{"compound": "La₂FeGa₁₀", "space_group": "Fmmm, orthorhombic", "method": "BEEF-vdW", "remark": "not the ground state", "density of states within about 0.4 eV of the Fermi level [states/eV per atom]": 0.434, "spin polarisation near the Fermi level [%]": -36.83, "largest spin moment on one atom [μB]": 1.198}
{"compound": "Cu7Zn2", "space_group": "P-62m", "system": "neutral Cu vacancy (11-fold site), 27-atom cell", "method": "DFT-PBEsol", "density of states within about 0.4 eV of the Fermi level [states/eV per atom]": 0.299}
{"compound": "CaPtPdGa₂", "space_group": "I4̄m2, tetragonal", "system": "aluminum substitutional on gallium, 1 of 10 replaced", "method": "BEEF-vdW", "density of states within about 0.4 eV of the Fermi level [states/eV per atom]": 0.500}
{"compound": "Pt₂ZnGa₂", "space_group": "P3̄m1, trigonal", "system": "silver substitutional on platinum, doped with 8.33% silver", "method": "DFT-PBEsol", "density of states within about 0.4 eV of the Fermi level [states/eV per atom]": 0.294}
{"compound": "Ca₂MnNi₃As₄", "space_group": "C222, orthorhombic", "system": "scandium substitutional on calcium, 1 of 6 replaced", "method": "DFT (LDA)", "density of states within about 0.4 eV of the Fermi level [states/eV per atom]": 0.479, "spin polarisation near the Fermi level [%]": -1.04, "net spin moment of the cell [μB]": 10.91, "largest spin moment on one atom [μB]": 3.745}
{"compound": "Ta₃Mo₅", "space_group": "Im3̄m, cubic", "method": "TM", "density of states within about 0.4 eV of the Fermi level [states/eV per atom]": 0.596}
{"compound": "Sc₃ZrN₄", "space_group": "Cmmm, orthorhombic", "system": "neutral vacant scandium site (site 2 of 2), 32 atoms per supercell", "method": "DFT-PBEsol", "density of states within about 0.4 eV of the Fermi level [states/eV per atom]": 0.084}
{"compound": "infinite-layer SrCuO₂", "method": "optB88-vdW", "density of states within about 0.4 eV of the Fermi level [states/eV per atom]": 0.205}